{"compound": "Ir", "space_group": "Fm-3m", "system": "randomly placed Ta atoms on Ir sites, 12.0 per 100 lattice sites", "method": "LDA on PBEsol geometries", "DOS at E_F [states/(eV atom)]": 0.80}
{"compound": "CuAl2", "space_group": "I4/mcm", "system": "freestanding 3.11 nm (110) film, 29 atomic layers, both faces Al-terminated and cut 1.35 Å above the next Al layer, with 4.9 O atoms/nm² adsorbed in an ordered layer on the top face", "method": "RPBE on rescaled r2SCAN geometries", "DOS at E_F per conductor atom [states/(eV atom)]": 0.365}